Simulation summary

compound; symmetry; case; theory; remark; result
pristine Ru(0001); -; "HfI4 adsorbed on a full inhibitor layer of butanethiol (bound by BuSH → C4H9S* + ½ H2; 5.7 per nm²), 1.57 nm² cell, gas at 10 Pa"; transition-state theory on rev-vdW-DF2//r2SCAN+rVV10; "not checked against measurements; with estimated vibrations"; log10 of the equilibrium fractional coverage of the molecular (non-dissociated) precursor state at 250 °C, ignoring its reactions -11.0
zincblende GaAs; F-43m; complex of a gallium vacancy and an oxygen atom occupying an arsenic lattice site, charge 0, spin 1, about Cs symmetry, nucleus: As with 4 Ga at 2.45 to 2.48 Å, 4.13 Å from the atom with the most spin, mean of 2 alike; hybrid DFT (HSE06); "the isotropic part lacks core polarization; in a test radical the isotropic part was over 25% off the all-electron value"; "Fermi contact hyperfine constant of ⁷⁵As 13.4 MHz; b(⁷⁵As) (anisotropic hf term, A∥ = a + 2b) 7.33 MHz"
α-cristobalite SiO2(101) with 4.9 single silanols per nm²; -; "N atom (in C12H31AlN3; bonded to 2 C and Al) of reacted Al(NEt2)3 (turned into C12H31AlN3 (with H from the slab, on O)), coverage 0.61 per nm²"; HSE06 ΔSCF on r2SCAN+rVV10 geometries; "its lab check passed, but had no case like this; other products may be lower"; N 1s XPS peak position on a binding-energy scale zeroed at the adsorbate-free surface's vacuum level and calibrated with one measured line 402.88 eV
cleavage of the Si–O bond by aqueous F⁻ in the Si(OH)2F-OSiH3 cluster model of SiO2; -; 3 further explicit waters, etchant at 1 mol/L, associative path; DLPNO-CCSD(T)/CBS//B3LYP-D4 plus ωB97M-V/SMD solvation; this method missed its lab check; "Gibbs free energy of activation ΔG‡ at 25 °C for the greatest climb from the reactants or any previously reached minimum 64.5 kJ/mol; log10 k (Eyring, per bond, k in s⁻¹, 25 °C, 1 M etchant) 1.5"
polar orthorhombic (Pca21) Hf0.5Zr0.5O2 with Sc on 6.25% of the cation sites and compensating vacancies on 1.56% of the O sites; -; (001) film at -2% biaxial strain, one quasi-random Hf15Zr15Sc2O63 cell, single domain, axis 1 the long one and 3 along the polarization as counted from fluorite; DFT-LDA; not checked against measurements; "elastic stiffness constant C11 450 GPa; elastic stiffness constant C22 406 GPa; elastic stiffness constant C33 428 GPa; elastic stiffness constant C23 159 GPa; elastic stiffness constant C13 154 GPa; elastic stiffness constant C12 214 GPa"
non-crystalline In–Ga–Zn oxide with [In]:[Ga]:[Zn] = 5:1:3; -; "O atom (bonded to 2 In and 2 Zn; 3.59 Å from the defect) (the lower in shift of 2 such) at interstitial H (charge +1; as a hydroxyl; nearest metals Zn at 2.6 Å, In at 2.8 Å, Zn at 2.8 Å, In at 2.9 Å and Ga at 3.0 Å)"; DFT (r2SCAN); "not checked against measurements; a learned potential made the glass; includes a lasting rearrangement of the glass; without the cell's charged background, about 0.2 eV higher per unit of positive charge; with the core hole its sign may differ"; "O 1s BE shift (initial state only) vs. mean O BE of the defect-free film -0.01 eV; O 1s binding energy shift without final-state effects, relative to the same atom in the absence of the defect 0.24 eV"
breakdown of CH3CCH2N(CH3)CH3 already adsorbed on Ni/Si-terminated NiSi(111) into N(CH3)2* and CH3CCH2*; -; -; harmonic transition-state theory on r2SCAN+rVV10//rev-vdW-DF2; the same calculation in rev-vdW-DF2 missed its lab check on barriers; "log10 of the forward rate coefficient in s⁻¹ at 200 °C 3.1; log10 of the forward rate coefficient in s⁻¹ at 300 °C 5.1; log10 of the forward rate coefficient in s⁻¹ at 400 °C 6.5; log10 of the backward rate constant in site⁻¹ s⁻¹ at 300 °C and unit coverages -7.1"
Rh5Si3; Pbam; r2SCAN structure, axes c < a < b; HSE06 + Boltzmann transport with a constant mean free path; the same calculation in r2SCAN missed its lab check; "apparent carrier concentration from the magnitude of the mean Hall coefficient at 295 K 4.25 ×10²² cm⁻³; Hall mobility μH at 295 K per nanometer of mean free path 0.766 cm²/(V s)"